First-principles data

C₁₄H₃₀Cl₂N₄O₈ in #1, at p = 4 GPa / M05-2X / calculated band gap: 8.98 eV
Bi₃As₅Te₆ in #6, ε_biax = -1% in the (001) plane / r²SCAN+rVV10 / calculated band gap: 0.00 eV
SrCu₂GeSb₂ in #164, ε_biax = -1% in the (0001) plane / hybrid DFT (HSE06) (remark: doubtful) / calculated band gap: 0.20 eV
Mn4Fe3Al in Immm / DFT (r2SCAN) (remark: doubtful: it relaxed to a cell whose proportions differ from the given one's by over 8%) / calculated band gap: 0.00 eV